Calculated properties

TiFeNiAl (F-43m) / OFR2 / N(E) within ~0.2 eV of EF 0.452 states/eV per atom / avg. Fermi velocity vF 3.041 10⁵ m/s / near-EF spin polarization 68.66 % / maximum spin magnetic moment on a single atom 0.886 μB
rock-salt TiN (Fm-3m) / HISS / N(E) within ~0.2 eV of EF 0.307 states/eV per atom / avg. Fermi velocity vF 9.707 10⁵ m/s
W₂Ta₃ (C2/m) / rVV10 / N(E) within ~0.2 eV of EF 0.837 states/eV per atom
MgCu₂S₂Se (I-4m2) / PBEsol / N(E) within ~0.2 eV of EF 0.583 states/eV per atom / shear modulus (VRH average) 15.67 GPa / Young's modulus E in the Hill approximation 43.98 GPa / elastic constant C11 111.7 GPa / elastic constant C12 49.79 GPa / elastic constant C13 68.57 GPa
PtPdPb (C2/m) / optPBE-vdW / N(E) within ~0.2 eV of EF 0.377 states/eV per atom
PbGeAs₂ (I-42d), on the lattice of CdGeAs2 / HSE06 / N(E) within ~0.2 eV of EF 0.228 states/eV per atom
GeB (Iba2) / optB88-vdW / N(E) within ~0.2 eV of EF 0.129 states/eV per atom
hexagonal Sb₂Te / BEEF-vdW / N(E) within ~0.2 eV of EF 0.058 states/eV per atom
NbPt₂S₆ (C2/m) / PBEsol / N(E) within ~0.2 eV of EF 0.571 states/eV per atom
beta-elemental tin (I4₁/amd), +1.5% uniaxial strain along [100], other dimensions held / r2SCAN+rVV10 / N(E) within ~0.2 eV of EF 0.445 states/eV per atom / avg. Fermi velocity vF 13.25 10⁵ m/s / E_strain 1.569 meV per atom / uniaxial stress (tension positive) 1.245 GPa
Mg₆Pd₂Ga (P-3m1) / r2SCAN / N(E) within ~0.2 eV of EF 0.272 states/eV per atom
Sc₂TiTe₄ (Cmmm) / HSE12 / N(E) within ~0.2 eV of EF 0.163 states/eV per atom / near-EF spin polarization 61.85 % / maximum spin magnetic moment on a single atom 1.512 μB
211 MAX phase vanadium aluminium carbide, +3% uniaxial strain along [1-100] / r2SCAN / N(E) within ~0.2 eV of EF 0.566 states/eV per atom / E_strain 9.994 meV per atom / uniaxial stress (tension positive) 8.930 GPa
W₃Ti (Pmm2), on the lattice of W3Mo / HSE06 (remark: doubtful) / N(E) within ~0.2 eV of EF 0.633 states/eV per atom
Ti₂N (dititanium nitride) (P-3m1), on the lattice of Hf2N / r2SCAN / N(E) within ~0.2 eV of EF 0.843 states/eV per atom / avg. Fermi velocity vF 2.272 10⁵ m/s
BaRh₂O₆ (P-31m), on the lattice of CaRh2O6 / r2SCAN+SOC / N(E) within ~0.2 eV of EF 0.483 states/eV per atom
MoP (molybdenum monophosphide) (Cmcm) / LDA / N(E) within ~0.2 eV of EF 0.596 states/eV per atom / avg. Fermi velocity vF 5.002 10⁵ m/s
Au₅Si (P-62m) / r2SCAN+D3(BJ) / N(E) within ~0.2 eV of EF 0.344 states/eV per atom
Ga₂Al₂N₃P (P3m1) / r2SCAN / N(E) within ~0.2 eV of EF 0.038 states/eV per atom
GeSi₆C (R3m), +1.6% uniaxial strain along [1-100] / GFN1-xTB (tight binding) / N(E) within ~0.2 eV of EF 0.099 states/eV per atom / E_strain 1.216 meV per atom / uniaxial stress (tension positive) 1.159 GPa
Pt (platinum) (P6₃/mmc) / PBEsol / N(E) within ~0.2 eV of EF 1.747 states/eV per atom / avg. Fermi velocity vF 3.377 10⁵ m/s / ħω_p (directional average) 6.911 eV / intraband plasma frequency ωp (E ∥ ab) 7.691 eV / ωp ∥ c 5.000 eV / ρ0λ averaged over transport directions 4.514 10⁻¹⁶ Ω m²; vs experiment: Pt (Fm-3m): plasma energy 6.6 eV (300 K, infrared Drude fit), plasma energy 5.1 eV; Pt (fcc, Fm-3m): plasma energy 5.15 eV (optical)
LaZrSi (P4/nmm) / r2SCAN / N(E) within ~0.2 eV of EF 1.184 states/eV per atom / ħω_p (directional average) 2.753 eV / intraband plasma frequency ωp (E ∥ ab) 2.921 eV / ωp ∥ c 2.381 eV / ρ0λ averaged over transport directions 17.16 10⁻¹⁶ Ω m² / basal-plane resistivity scaling figure of merit (ρ0λ) 14.59 10⁻¹⁶ Ω m²
CuPdAs (F-43m) / HSE06 / N(E) within ~0.2 eV of EF 0.402 states/eV per atom / avg. Fermi velocity vF 9.877 10⁵ m/s
Ag₅Sn (R32) / r2SCAN+D3(BJ) / N(E) within ~0.2 eV of EF 0.265 states/eV per atom
MoRh₂Zn (I4/mmm) / revTPSS / N(E) within ~0.2 eV of EF 0.661 states/eV per atom / avg. Fermi velocity vF 3.273 10⁵ m/s
Ta₂Se₃ (P2₁/m), +1.2% biaxial strain in the (100) plane / r2SCAN+SOC / N(E) within ~0.2 eV of EF 0.384 states/eV per atom
ScMo2B6 (P6/mmm) / LAK / N(E) within ~0.2 eV of EF 0.451 states/eV per atom
PbMgBiH (P4/nmm), on the lattice of BaMgBiH / WC / N(E) within ~0.2 eV of EF 0.153 states/eV per atom
Ir₂Pt (Immm) / LDA / N(E) within ~0.2 eV of EF 1.188 states/eV per atom / avg. Fermi velocity vF 4.807 10⁵ m/s
Zr₂MoC (P-6m2) / HSE06 / N(E) within ~0.2 eV of EF 0.658 states/eV per atom
Y2Sc2Se3S (Pm), -1% biaxial strain in the (001) plane / LDA / N(E) within ~0.2 eV of EF 0.286 states/eV per atom / E_strain 1.977 meV per atom / average in-plane stress (tensile positive) -1.566 GPa
VW₂ (I4/mmm) / r2SCAN / N(E) within ~0.2 eV of EF 0.442 states/eV per atom / avg. Fermi velocity vF 6.833 10⁵ m/s